DFT results

crystal & case & theory & remark & quadrupole coupling C_Q of ¹⁷O [MHz] & field-gradient asymmetry η \\
\hline
amorphous InGaZnO_x (In/Ga/Zn molar ratio 4/2/3) & O atom (of a hydroxyl; neighbours Ga at 1.97 Å (which has 4 O), Zn at 1.97 Å (4 O), In at 2.33 Å (6 O); H at 0.977 Å; 0.98 Å from the defect) at interstitial H (charge -1; as a hydroxyl; nearest metals Ga at 2.4 Å, Zn at 2.5 Å, Ga at 2.8 Å, Ga at 2.9 Å and In at 3.0 Å) & LAK on r2SCAN geometries & such values missed their lab check; a learned potential made the glass; it may ionize in a larger cell; metals trap two of the electrons, and in HSE06 such forms are almost never as stable as charge +1; includes a lasting rearrangement of the glass & -6.38 & 0.53 \\